DFT results

1. NiAg₂Cu₄ (space group I4mm): optPBE-vdW density of states within about 0.4 eV of the Fermi level 0.445 states/eV per atom
2. LaRh₆Ge₃As (space group P6̄m2), Zn atom occupying a Ge lattice site (ZnGe), substitution level 1/9: HSE06 density of states within about 0.4 eV of the Fermi level 0.281 states/eV per atom
3. Sr₂AgAuBi₂ (space group P4̄m2): AM05 density of states within about 0.4 eV of the Fermi level 0.108 states/eV per atom, energy of mixing from SrAuBi and SrAgBi in the F-43m structure 2.184 meV/atom
4. Pb4CdS5 (space group Immm): HSE06 calculated band gap 1.05 eV
5. LuScNb₂O₈ (space group P2): r2SCAN mean electron effective mass 2.08 electron masses
6. CsMo₃Te₃, thin (101̄0)-oriented layer, ca. 9 Å thick, outermost cesium exchanged for potassium: PBEsol mean distance to the nearest neighbour 2.817 Å, height between the outermost atoms 6.058 Å, distance from a replaced site to the nearest atom of the rest of the film 3.436 Å
7. La₃NiInSbS₆ (space group P1), two solute atoms far from each other: SOGGA calculated widest gap near the Fermi level 0.607 eV, calculated gap between filled and empty levels 0.252 eV
8. LiSnAs (space group R3̄m), neutral Sn on the Li site (SnLi), 24 atoms per supercell: PBEsol+D3 calculated gap between filled and empty levels 0.000 eV
9. LaZr₂Ir₂ (space group I4/mmm), neutral Zr vacancy (VZr), 25 atoms per supercell: HSEsol density of states within about 0.4 eV of the Fermi level 0.698 states/eV per atom
10. La2PtPd, (11-20) film, about 8 Å thick ({110} on the underlying cubic axes): rev-vdW-DF2 work function 3.53 eV
11. W2Al (space group P-3m1), (11-20) surface, 6.6 Å film: HSE06 (remark: doubtful: it includes the strain energy of another functional's geometry) surface energy 2.76 J/m²
12. Pt₃Cu₄ (space group C2/m), (001) face, thickness t = 12.2 Å: HSE06 work function 4.70 eV
13. Ba2SrV3O9 (space group P-3m1): SCAN+rVV10 (remark: doubtful: it includes the strain energy of another functional's geometry) energy of mixing from BaVO3 and SrVO3 in the Pm-3m structure 1.932 meV/atom
14. Y₂BiCu₃O₆ (space group C2/m): r2SCAN formation energy -2.07 eV per atom
15. In₄NP₂As (space group Cm), (010) face, thickness t = 8.0 Å: r2SCAN electron affinity 4.30 eV
16. Ru₃Co₆Cu₅ (space group P3m1): PBEsol (remark: doubtful) lattice constant a 2.556 Å, lattice constant c 28.49 Å
17. ZnGaAsS (space group R3m), (112̄0) face, thickness t = 13.7 Å: r2SCAN+D3(BJ) calculated smallest direct gap 1.937 eV
18. Ag₂PbBr₄ (space group C2/m): PBEsol hole mass (harmonic mean over directions) 1.637 m_e
19. Mg₂Sc₄SnSi₃ (space group Amm2): r2SCAN volume 19.8 Å³ per atom
20. Pt₂CuZn (space group R3̄m), (112̄0) face, thickness t = 8.3 Å: HSE06 (remark: doubtful: it includes the strain energy of another functional's geometry) surface energy 1.67 J/m²
21. tetragonal ZrO₂, Ni atom occupying a Zr lattice site (NiZr), substitution level 1/8: B1WC (remark: doubtful) calculated widest gap near the Fermi level 2.635 eV [measured: undoped ZrO2 (tetragonal, P42/nmc): band gap = 5.8 eV]
22. Rh₇Sn (space group Fm3̄m), Sb atom occupying a Sn lattice site (SbSn), substitution level 1/4: HSE06 density of states within about 0.4 eV of the Fermi level 0.740 states/eV per atom
23. Li₂CdTl (space group F4̄3m): PBEsol calculated band gap 0.00 eV
24. TaNbWMo (space group Cmm2), neutral Nb on the Mo site (NbMo), 36 atoms per supercell, pure elements as reference: HSE06 (remark: doubtful: it includes the strain energy of another functional's geometry) formation energy 0.12 eV